## amorphous phase of GeSe2, one CO molecule, in the limiting constriction of one cell, whose centre lies 2.36 Å from the nearest atom of the undistorted network, shortest contact 3.06 Å for O···Se
transition-state theory on r2SCAN+rVV10 results
remark: not checked against measurements; a learned potential made the glass; one of the path's saddles is unconfirmed, so the barrier may be too low; uncertain by an order of magnitude or more; a real film may be far more permeable
log_10 of the 25 °C dilute-gas permeability through that cell, expressed in mol s⁻¹ m⁻¹ Pa⁻¹: -24.3
log_10 of the 200 °C dilute-gas permeability through that cell, expressed in mol s⁻¹ m⁻¹ Pa⁻¹: -20.8
log_10 of the 400 °C dilute-gas permeability through that cell, expressed in mol s⁻¹ m⁻¹ Pa⁻¹: -19.0

## amorphous phase of GeO2, one N2 molecule
transition-state theory on PBE0-D3(BJ) on r2SCAN+rVV10 geometries results
remark: not checked against measurements; a learned potential made the glass; uncertain by an order of magnitude or more; a real film may be far more permeable; in some cells the top is approximate, as no saddle converged
log10 of the permeability coefficient in mol/(m·s·Pa) at infinite dilution and 25 °C, median over 5 simulation cells: -29.0
log10 of the permeability coefficient in mol/(m·s·Pa) at infinite dilution and 200 °C, median over 5 simulation cells: -23.9
log10 of the permeability coefficient in mol/(m·s·Pa) at infinite dilution and 400 °C, median over 5 simulation cells: -21.2

## amorphous phase of TiSi2O6, one N2 molecule, at one cell's bottleneck, in a ring of 2 Ti, 4 Si and 6 O atoms, centred 2.24 Å from the nearest atom of the undisturbed glass, closest contact N to O 2.55 Å
transition-state theory on r2SCAN+rVV10 results
remark: not checked against measurements; a learned potential made the glass; bonds of the glass change; uncertain by an order of magnitude or more; a real film may be far more permeable
log_10 of the 25 °C dilute-gas permeability through that cell, expressed in mol s⁻¹ m⁻¹ Pa⁻¹: -31.8
log_10 of the 200 °C dilute-gas permeability through that cell, expressed in mol s⁻¹ m⁻¹ Pa⁻¹: -25.6
log_10 of the 400 °C dilute-gas permeability through that cell, expressed in mol s⁻¹ m⁻¹ Pa⁻¹: -22.5
log_10 of the 900 °C dilute-gas permeability through that cell, expressed in mol s⁻¹ m⁻¹ Pa⁻¹: -19.2

## amorphous phase of LaAlO3, one Ar atom
transition-state theory on r2SCAN on r2SCAN+rVV10 geometries results
remark: not checked against measurements; a learned potential made the glass; uncertain by an order of magnitude or more; a real film may be far more permeable; in some cells one of the path's saddles is unconfirmed, so the barrier may be too low
log10 of the permeability coefficient in mol/(m·s·Pa) at infinite dilution and 25 °C, median over 5 simulation cells: -75.9
log10 of the permeability coefficient in mol/(m·s·Pa) at infinite dilution and 200 °C, median over 5 simulation cells: -53.2
log10 of the permeability coefficient in mol/(m·s·Pa) at infinite dilution and 400 °C, median over 5 simulation cells: -41.7

## amorphous phase of HfO2, one triplet O2 molecule, at one cell's bottleneck, in a ring of 4 Hf and 4 O atoms, centred 1.64 Å from the nearest atom of the undisturbed glass, closest contact O to O 2.11 Å
transition-state theory on r2SCAN+rVV10 results
remark: not checked against measurements; a learned potential made the glass; bonds of the glass change; the search can miss sites where the gas takes an electron or reacts; for the intact gas, which may also react with the glass; the gas is partly an ion, which semilocal DFT favours; some of the gas's spin passes to the glass; a lower path may be missing; uncertain by an order of magnitude or more; a real film may be far more permeable
log_10 of the 25 °C dilute-gas permeability through that cell, expressed in mol s⁻¹ m⁻¹ Pa⁻¹: -66.3
log_10 of the 200 °C dilute-gas permeability through that cell, expressed in mol s⁻¹ m⁻¹ Pa⁻¹: -47.6
log_10 of the 400 °C dilute-gas permeability through that cell, expressed in mol s⁻¹ m⁻¹ Pa⁻¹: -38.0